Task: estimate the r2SCAN with HSE06 band edges result for substitutional vanadium on the Zr site in N₂O₃Zr₃ (space group Cm, no. 8) (Wyckoff 2a (0.67, 0, 0.19), at the chemical potential limit that most favors the defect) (remark: further charges may be stable).
Answer: formation energy at the VBM for charge state +1 0.30 eV

Task: estimate the r2SCAN with HSE06 band edges result for Hf on Zr's site in HfZrO4 (space group P21) (in the growth that favours it most) (remark: further charges may be stable).
Answer: formation energy at the VBM for charge state 0 0.01 eV

Task: estimate the r2SCAN with HSE06 band edges result for an Osᵢ center in H₁₃LiMg₄Os₂ (space group P6₃/mmc, no. 194) (chemical potential limit: equilibrium with host decomposition phases) (remark: further charges may be stable).
Answer: formation energy at the VBM for charge state -2 9.22 eV

Q: What does r2SCAN with HSE06 band edges give for Mg on In's site in YInO3 (space group P63cm) (in the growth that favours it most)?
A: The formation energy at the VBM for charge state +1 is 0.83 eV and the formation energy at the VBM for charge state 0 is 1.48 eV.

Task: estimate the r2SCAN with HSE06 band edges result for an Oᵢ center in thortveitite-type lutetium pyrosilicate (defect formation energy minimized over growth conditions) (remark: further charges may be stable).
Answer: formation energy at the VBM for charge state +2 1.04 eV

Q: What does r2SCAN with HSE06 band edges give for a Mn(Ge) center in BeCdGe₂P₄ (space group I-4, no. 82) (Wyckoff 2d, x = 0, y = 0.5, z = 0.75, most favourable chemical potentials for this defect)?
A: The formation energy at the VBM for charge state +1 is 0.95 eV and the formation energy at the VBM for charge state 0 is 0.97 eV.

Task: estimate the r2SCAN with HSE06 band edges result for an Al(Sn) center in Ba₂O₈Sn₃ (space group C2/m, no. 12) (Wyckoff 2a (0, 0, 0), at the chemical potential limit that most favors the defect).
Answer: formation energy at the VBM for charge state 0 1.80 eV

Q: What does r2SCAN with HSE06 band edges give for a Gd(Zn) center in AsPSnZn (space group I2₁2₁2₁, no. 24) (defect formation energy minimized over growth conditions)?
A: The formation energy at the VBM for charge state +1 is 1.52 eV.

Task: estimate the r2SCAN+rVV10 with HSE06 band edges result for C on O's site in WO(P2O7) (space group C2/m) (site 8j at 0.11 0.26 0.11, in the growth that favours it most) (remark: further charges may be stable).
Answer: formation energy at the VBM for charge state +2 -0.27 eV

Task: estimate the r2SCAN with HSE06 band edges result for a Srᵢ center in strontium hydroxide (Sr(OH)₂) (space group Pnma, no. 62) (defect formation energy minimized over growth conditions) (remark: further charges may be stable).
Answer: formation energy at the VBM for charge state +1 0.35 eV

Task: estimate the r2SCAN with HSE06 band edges result for a Vac(O) center in baddeleyite-type niobium oxynitride (chemical potential limit: equilibrium with host decomposition phases) (remark: further charges may be stable).
Answer: formation energy at the VBM for charge state +2 -2.74 eV, formation energy at the VBM for charge state +1 -0.56 eV and formation energy at the VBM for charge state 0 1.88 eV

Task: estimate the r2SCAN with HSE06 band edges result for a Pb(Bi) center in Ba₂BiO₆Ta (space group C2/m, no. 12) (defect formation energy minimized over growth conditions) (remark: The perfect crystal gains by a distortion that a defect or a carrier set off in another calculation, so it is probably unstable at 0 K, and these numbers are for the undistorted form).
Answer: formation energy at the VBM for charge state +1 -0.88 eV, formation energy at the VBM for charge state 0 0.53 eV and formation energy at the VBM for charge state -1 1.18 eV

Q: What does r2SCAN with HSE06 band edges give for a La(Ca) center in CaO₄Zn₃ (space group Cm, no. 8) (defect formation energy minimized over growth conditions) (remark: further charges may be stable)?
A: The formation energy at the VBM for charge state 0 is 0.85 eV.

Q: What does r2SCAN with HSE06 band edges give for a Nb(Zr) center in CaO₆Y₂Zr (space group R3, no. 146) (defect formation energy minimized over growth conditions)?
A: The formation energy at the VBM for charge state +1 is -3.77 eV, the formation energy at the VBM for charge state 0 is 0.87 eV, the formation energy at the VBM for charge state -1 is 5.97 eV, the formation energy at the VBM for charge state -2 is 11.52 eV and the formation energy at the VBM for charge state -3 is 18.02 eV.

Q: What does r2SCAN with HSE06 band edges give for interstitial vanadium in epsilon-silver vanadium oxide (chemical potential limit: equilibrium with host decomposition phases) (remark: further charges may be stable)?
A: The formation energy at the VBM for charge state +5 is -5.69 eV and the formation energy at the VBM for charge state +3 is -2.84 eV.

Task: estimate the r2SCAN with HSE06 band edges result for a Si(Sn) center in O₉Si₃SnSr (space group P-6c2, no. 188) (defect formation energy minimized over growth conditions).
Answer: formation energy at the VBM for charge state +1 -0.04 eV

Task: estimate the r2SCAN with HSE06 band edges result for a Va(O) center in O₁₁Se₂V₂ (space group C2/c, no. 15) (8f position, fractional coordinates 0.15, 0.12, 0.91, with the compound's decomposition products as reservoirs) (remark: further charges may be stable).
Answer: formation energy at the VBM for charge state +1 -0.73 eV

Q: What does r2SCAN with HSE06 band edges give for Co on Sb's site in Ca2Sb2O7 (space group Imma) (site 4d at 0.25 0.25 0.75, in the growth that favours it most) (remark: further charges may be stable)?
A: The formation energy at the VBM for charge state -3 is 9.87 eV.

Task: estimate the r2SCAN+rVV10 with HSE06 band edges result for Mn on Cu's site in CuTiPSe5 (space group P-1) (site 2i at 0.45 0.73 0.86, in the growth that favours it most) (remark: further charges may be stable).
Answer: formation energy at the VBM for charge state 0 1.22 eV

Task: estimate the r2SCAN with HSE06 band edges result for a Ta(Mo) center in barium trimolybdate (BaMo₃O₁₀) (space group P2₁/c, no. 14) (4e (0.33, 0.65, 0.63), under optimal growth conditions for forming this defect) (remark: further charges may be stable).
Answer: formation energy at the VBM for charge state +2 -0.63 eV and formation energy at the VBM for charge state +1 0.59 eV

Q: What does r2SCAN with HSE06 band edges give for a W(Nb) center in Ba₂GaNbO₆ (space group Fm-3m, no. 225) (defect formation energy minimized over growth conditions)?
A: The formation energy at the VBM for charge state +1 is -3.05 eV, the formation energy at the VBM for charge state 0 is 0.93 eV, the formation energy at the VBM for charge state -1 is 5.26 eV and the formation energy at the VBM for charge state -2 is 9.83 eV.

Q: What does r2SCAN with HSE06 band edges give for a S(N) center in anti-ReO3 copper nitride (chemical potential limit: equilibrium with host decomposition phases)?
A: The formation energy at the VBM for charge state +1 is 1.02 eV.

Task: estimate the r2SCAN with HSE06 band edges result for a Li(Nb) center in lithium orthoniobate (Li₃NbO₄) (space group P2/c, no. 13) (defect formation energy minimized over growth conditions).
Answer: formation energy at the VBM for charge state +3 1.43 eV, formation energy at the VBM for charge state +2 1.76 eV, formation energy at the VBM for charge state +1 2.80 eV, formation energy at the VBM for charge state 0 4.05 eV, formation energy at the VBM for charge state -1 5.88 eV and formation energy at the VBM for charge state -2 8.19 eV

Q: What does r2SCAN with HSE06 band edges give for a Sn(Bi) center in bismuth selenite (Bi₂(SeO₃)₃) (space group P2₁/c, no. 14) (4e (0.33, 0.13, 0.69), under optimal growth conditions for forming this defect)?
A: The formation energy at the VBM for charge state +1 is -0.84 eV.